DFT results

Compound, Space group, Method, Result
Ni₂Mg₂Ge, Immm, r²SCAN, "RMS Fermi velocity v_F,rms 7.29 10⁵ m/s; a-axis plasma frequency 8.02 eV; plasma frequency along the b axis 3.83 eV; c-axis plasma energy ħω_p 3.25 eV"
Os₂ZrSc(331), Fm3̄m, r²SCAN, surface energy σ 2.72 J/m2